Computed values

1. ScAm2TaO7 [Imma]: r2SCAN me* along b 7.8 m_e, me* along a 13 m_e, electron effective mass along the c axis 33 m_e
2. PuIn₂KCl₆ [R3, no. 146]: HSE06 calculated VBM–CBM gap 3.47 eV